Mn2Au5Si in Pbam, No. 55 by DFT (PBEsol) => formation energy from the elements 0.03 eV/atom
KNaMnCl6 in P312, No. 149 by DFT-LDA (remark: doubtful: it includes the strain energy of another functional's geometry) => formation energy from the elements -1.45 eV/atom
La8In6AlTl in Fmm2, No. 42 by PET-MAD-S 1.6 (machine-learned potential) => formation energy from the elements -0.62 eV/atom
HfCuSi in P63/mmc by DFT (PBEsol) => formation energy from the elements -0.61 eV/atom
SrPtGa2Si in I4mm, No. 107 by DFT (PBEsol) => formation energy from the elements -0.70 eV/atom
BaCd3O4 in Cmmm by r2SCAN+rVV10 (remark: doubtful: it includes the strain energy of another functional's geometry) => formation energy from the elements -1.62 eV/atom
Ba2La2O5 in P4/mmm, No. 123 by TM => formation energy from the elements -2.95 eV/atom
AgSbTe2 in Amm2 by RPA@r2SCAN (remark: doubtful: it includes the strain energy of another functional's geometry) => formation energy from the elements 0.04 eV/atom [experimental value: AgSbTe2 (Fm-3m): formation enthalpy = -44.5 kJ/mol (298 K, EMF)]
tin dichloride (SnCl2) in Fm-3m, No. 225 by DFT-LDA => formation energy from the elements -1.16 eV/atom [experimental value: SnCl2 (Pnma): formation enthalpy = -325 kJ/mol (298 K)]
neptunium diarsenide (NpAs2) in P4/nmm, No. 129 by r2SCAN meta-GGA => formation energy from the elements -0.95 eV/atom
Pb5MgSeTe5 in P3m1, No. 156 by vdW-DF2 (remark: doubtful: it includes the strain energy of another functional's geometry) => formation energy from the elements -0.49 eV/atom
Pd2AgCu3 in Fddd, No. 70 by DFT (PBEsol) => formation energy from the elements -0.04 eV/atom